First-principles data

near-interface Ge dangling-bond defect backed by one Ge and two Si at SiO2 on relaxed Si0.75Ge0.25(001), 0.9 Å into the Si0.75Ge0.25 from interface 1, total charge 0, reaction: Ge• + HCl → Ge-Cl + H by r2SCAN (remark: one path at one site in one model; the released atom ends up bonded, not free; an end point may not be fully relaxed; the path dips below its end; the products have a lower arrangement; not checked against measurements) -> energy change from the isolated neutral dangling bond and gaseous HCl to the final state 0.57 eV